DFT results

Compound & Symmetry & Case & Method & Remark & Hole mass (harmonic mean over directions) [m_e] \\
\hline
Li$_2$ScInTe$_4$ & Fdd2, No. 43 & - & r²SCAN & doubtful: the gap is so narrow that the bands may be inverted & 0.344 \\
Mg$_3$SeS$_2$ & Pm, No. 6 & - & AM05 & - & 0.752 \\
bismuth telluride (Bi$_2$Te$_3$) & Pnma, No. 62 & 2D slab, layer number N = 1 & LDA & - & 0.592 \\
In8Te2Se3S3 & Cm & sheet, 2 layers & LDA & - & 2.743 \\